First-principles data

| compound | space group | functional | result |
|---|---|---|---|
| ScCo2Al | Fm-3m | r²SCAN | density 6.08 g/cm^3; formation energy with respect to competing phases -1 meV atom⁻¹; cohesive energy 4.68 eV per atom; total density of states (TDOS) at EF 0.09 per eV per atom |
| KNa2VO4 | I-42m | r²SCAN | density 2.78 g/cm^3; cohesive energy 4.74 eV per atom |
| CaOsO3 | Pnma | r²SCAN | density 8.05 g/cm^3; formation energy with respect to competing phases 83 meV atom⁻¹; cohesive energy 5.71 eV per atom; total density of states (TDOS) at EF 0.30 per eV per atom |
| RbInSe2 | I4/mcm | r²SCAN | density 4.81 g/cm^3; formation energy with respect to competing phases 18 meV atom⁻¹; cohesive energy 3.16 eV per atom |